Simulation summary

According to r2SCAN meta-GGA, an O atom (bonded to 2 Ga and 2 Zn at 1.84 to 2.34 Å) in amorphous 2:3:1 indium-gallium-zinc oxide (defect-free, quenched sample 3) (remark: such values missed their lab check; a learned potential made the glass) has a ¹⁷O quadrupolar coupling constant C_Q of -3.29 MHz and an asymmetry parameter η of the electric field gradient tensor of 0.71.
According to r2SCAN ΔSCF on r2SCAN+rVV10 geometries, an N atom (bonded to 2 H and C, and to Ti of the surface) of intact adsorbed aniline on bare anatase-phase TiO$_2$ (101) substrate (coverage 0.86 per nm²) has a N 1s binding energy (referenced to the vacuum level of the adsorbate-free surface, calibrated to one measured line) of 405.68 eV.
At the DD-r2SCAN level, W on the Al site ($\mathrm{W_{Al}}$) in wurtzite AlN (P6$_3$mc) (net spin 2 μB at charge +1 and 3 μB at charge 0) (remark: the spin is unsure; such values missed their lab check) shows a FWHM at 0 K of the luminescence from hole capture by a centre of charge 0 of 0.50 eV.
At the DD-r2SCAN level, the P-N pair ($\mathrm{P_{C}}$–$\mathrm{N_{C}}$) in 4H-SiC (in its lowest form at each charge) (remark: not checked against measurements) shows a lowest eigenvalue of the elastic dipole tensor in charge state +1, with the Fermi level at the VBM (positive for lattice expansion) of 11.6 eV, a middle of the three eigenvalues of the elastic dipole P, charge state q = +1, Fermi level pinned at the VBM, P > 0 for expansion of 13.6 eV and a largest principal value of the elastic dipole tensor in charge state +1 with the Fermi level at the VBM (positive for lattice expansion) of 16.6 eV.
According to r2SCAN with a full core hole, an O atom (neighbours Ga at 1.83 Å (which has 4 O), In at 2.03 Å (5 O), In at 2.24 Å (6 O)) in non-crystalline In-Ga oxide of metal composition In:Ga = 1:1 (defect-free, quenched sample 5, 1 eV broadening, energy scale calibrated to ZnO's measured peak) (remark: such values missed their lab check; a learned potential made the glass) has an O K-edge absorption onset at a cross section of 0.25 Mb of 531.62 eV, an O K-edge XAS intensity-weighted average energy (IWAE, 528–548 eV) of 538.36 eV, an O K-edge XANES peak energy (peak 1 of 2) of 534.6 eV and an energy of the 2nd of 2 maxima in the oxygen K-edge X-ray absorption spectrum of 541.3 eV.
According to RPBE on r2SCAN geometries, Au on the C site ($\mathrm{Au_{C}}$) in cubic hafnium carbide HfC (Fm-3m) (remark: not checked against measurements) has a dissolution energy of Au with bulk Au and diamond as reference states of 4.30 eV.
According to r2SCAN molecular dynamics, one impact of a neutral 35 eV Ar atom on bare Si$_{0.5}$Ge$_{0.5}$(100)-p(2×2) with asymmetric dimers (incident along the normal, on a line that passes 0.80 Å from Ge at the top and 1.81 Å from Ge 1.5 Å below the top, slab at 0 K, depths below the host's highest atom, negative above it) (remark: one trajectory, not a mean) has a nearest-neighbor distance d$_{NN}$ of the projectile at 1 fs of 3.85 Å, a nearest-neighbor distance d$_{NN}$ of the projectile at 6 fs of 3.22 Å, a nearest-neighbor distance d$_{NN}$ of the projectile at 11 fs of 2.60 Å, a nearest-neighbor distance d$_{NN}$ of the projectile at 16.2 fs of 2.01 Å, a nearest-neighbor distance d$_{NN}$ of the projectile at 21.8 fs of 1.54 Å and a nearest-neighbor distance d$_{NN}$ of the projectile at 23.1 fs of 1.49 Å.
At the DFT (PBEsol) level, diffusion of the Ti self-interstitial along the (131) twin boundary in C54 TiSi2 (with a the shortest axis and c the longest) (remark: not checked against measurements; a path might leave an antisite behind; may depend on the cell's width) shows a migration barrier in the easiest direction minus the bulk's, plus the segregation energy of -0.41 eV.